Computed values

| compound | space group | method | result |
|---|---|---|---|
| Na2ZnSi2O6 | C2/c | DFT (r2SCAN) | total magnetic moment per atom 0.00 μB/atom |
| Cu4 Ge2 Zr3 | P-62m | DFT (r2SCAN) | cell volume per atom 15.8 Å³ per atom |